DFT results

the gas-phase reaction B(OtBu)3 + HF → BF(OtBu)2 + tBuOH was studied in ωB97M(2)//PBE0-D3(BJ) (remark: not checked against measurements), where its ΔH_rxn at 298 K equals -18.0 kJ/mol.

RhCl(PF3)2 + AlI3 → RhI(PF3)2 + AlClI2 (gas-phase ligand exchange) was studied in PBE0-D3(BJ)//ωB97X-D3(BJ) (remark: not checked against measurements), where its ΔrH(298 K) equals -42.3 kJ/mol.